DFT results

When zinc blende gallium bismuthide (gap: HSE06, wavelength: 322, period: 100, width: 30, height: 150) is calculated with r2SCAN+rVV10, with independent particles, the film RI at 322 nm is 2.75 and the optical constant k of the film at 322 nm is 3.70.